DFT results

## Ru4Co3Ir5 (C2)
r2SCAN meta-GGA results
remark: doubtful: the cells may be in different spin or electronic states, so their differences needn't come from the stated change
mixing enthalpy with respect to Immm RuCo2 and Immm RuIr2: -44.20 meV atom⁻¹